Formula, Symmetry, Functional, Density [g/cm³], Mean distance to the nearest neighbour [Å], Lattice constant a [Å], Lattice constant b [Å], Lattice constant c [Å], Mean distance from Nb to its 12 nearest neighbours [Å]
NbVAu, "Cmmm, no. 65", DFT-r2SCAN, 11.70, 2.713, 4.166, 13.37, 3.475, 2.852